Calculated properties

formula  system  functional  remark  result
detachment of C2H4 from surface-bound Ru(C2H4), with both C2H4 and Ru staying adsorbed, on Ru(10-11)  -  RPBE//rev-vdW-DF2  this method puts whole depositions too far uphill  reaction energy E_rxn, non-interacting separate adsorbates 0.25 eV
amorphous Si40O70 (SiOₓ, x = 1.75)  reaction Si-Si + H2O → Si-OH + H-Si of one molecule with one Si-Si bond, lowest of all such bonds tested  r2SCAN+rVV10  this method missed its lab check on reaction energies; the glass is a bond-switching model  energy of reaction from the separated gas molecule and glass, negative when energetically favored -0.73 eV
bare TiN(100) surface  reaction [C5H7O2]* + MoCp2H2 → H* + [C5H7O2]MoH(C5H5)2* (MoCp2H2 = bis(cyclopentadienyl)dihydridomolybdenum) at a full inhibitor layer of acetylacetone (enol) (bound by Hacac → C5H7O2* + ½ H2; 3.4 per nm²), less one molecule per cell,, lateral cell area: 1.78 nm²  rev-vdW-DF2//r2SCAN+rVV10  not checked against measurements; a spectator ligand has slipped on or left its metal  E(adsorbed products) − E(separated reactants) 2.64 eV
CCHCO* dissociation into CHC* and CO* on Co(0001)  -  r2SCAN+rVV10//rev-vdW-DF2  not checked against measurements  reaction energy E_rxn, non-interacting separate adsorbates -0.88 eV
dissociation of adsorbed CH3C(CH)OH into adsorbed CH3C(C)OH and H on Cu(111)  -  optB88-vdW//rev-vdW-DF2  not checked against measurements  reaction energy E_rxn, non-interacting separate adsorbates 0.28 eV
a-Si3N4 with an areal density of 4.3 per nm² for NH2 and 4.3 per nm² for NH  reaction [C5H7O2]* + RuCpEt(CO)2 → [C5H7O2]Ru(C5H5)Et(CO)* + CO (RuCpEt(CO)2 = dicarbonyl(cyclopentadienyl)(ethyl)ruthenium) at a full inhibitor layer of acetylacetone (enol) (bound by Hacac + NH2* → C5H7O2* + NH3; 3.4 per nm²), less one molecule per cell,, lateral cell area: 1.16 nm²  rev-vdW-DF2//r2SCAN+rVV10  not checked against measurements; its edge-sharing tetrahedra may be unusually reactive; one patch of a glass that a learned potential made; the slab has a lower form  E(adsorbed products) − E(separated reactants) 0.96 eV
dissociation of adsorbed SiH2Cl2 into adsorbed SiH2Cl and Cl on Mo(321)  -  r2SCAN+rVV10//rev-vdW-DF2  not checked against measurements  reaction energy E_rxn, non-interacting separate adsorbates -3.81 eV
reaction Ta((CH3)3CNH)(NH3)* → Ta((CH3)3CNH2)(NH2)* on N-terminated ε-TaN(10-11)  -  rev-vdW-DF2  this method puts whole depositions too far uphill  reaction energy E_rxn, non-interacting separate adsorbates -0.07 eV